Simulation summary

Calculations on a Zn atom (bonded to 4 O; 2.67 Å from the defect) at an O vacancy (charge +2; the missing O was bonded to 1 Ga and 3 Zn; nearest metals Zn at 2.1 Å, Zn at 2.6 Å, Zn at 2.7 Å, Ga at 2.9 Å and In at 3.5 Å) in amorphous InGaZnO4 with LAK on r2SCAN geometries (remark: such values missed their lab check; a learned potential made the glass) yield a ⁶⁷Zn quadrupolar coupling constant C_Q of -21.1 MHz.

With LAK on r2SCAN geometries, we obtain for a Zn atom (bonded to 4 O at 1.93 to 2.01 Å) in amorphous InGaZnO_x (In/Ga/Zn molar ratio 4/2/3) (no defects, quench #2) (remark: such values missed their lab check; a learned potential made the glass) a ⁶⁷Zn quadrupolar coupling constant C_Q of -18.2 MHz.